Calculated properties

* Ba2LaSbO6 in C2/m: r2SCAN electron effective mass 0.62 m_e